First-principles data

At the PBE+D3 level, ordered K0.5Li0.5Ag3Se2 (space group Cm) (remark: doubtful: it includes the strain energy of another functional's geometry) shows an energy of mixing ΔE_mix (reference states: KAg3Se2 and LiAg3Se2, both in space group C2/m) of 36.15 meV/atom.